Simulation summary

Formula; Space group; Theory; Result
monoclinic Pd8Sb2Se; No. 12; r2SCAN; "absorptive part of the interband relative permittivity at 3 eV 11; absorptive part of the interband relative permittivity at 5 eV 6.0"
orthorhombic Zn6Ag6Sr; No. 71; r2SCAN; "absorptive part of the interband relative permittivity at 0.5 eV 88; absorptive part of the interband relative permittivity at 0.75 eV 65; absorptive part of the interband relative permittivity at 1 eV 52; absorptive part of the interband relative permittivity at 1.25 eV 38; absorptive part of the interband relative permittivity at 1.5 eV 23; absorptive part of the interband relative permittivity at 2 eV 12"
tetragonal Ru5Ta4Sc; No. 123; r2SCAN; "absorptive part of the interband relative permittivity at 0.5 eV 92; absorptive part of the interband relative permittivity at 0.75 eV 44; absorptive part of the interband relative permittivity at 1 eV 25; absorptive part of the interband relative permittivity at 1.25 eV 22; absorptive part of the interband relative permittivity at 1.5 eV 18; absorptive part of the interband relative permittivity at 2 eV 18"
monoclinic Ga3Zn2; No. 12; r2SCAN; "absorptive part of the interband relative permittivity at 0.5 eV 136; absorptive part of the interband relative permittivity at 0.75 eV 102; absorptive part of the interband relative permittivity at 1 eV 70; absorptive part of the interband relative permittivity at 1.25 eV 41; absorptive part of the interband relative permittivity at 1.5 eV 31; absorptive part of the interband relative permittivity at 2 eV 24"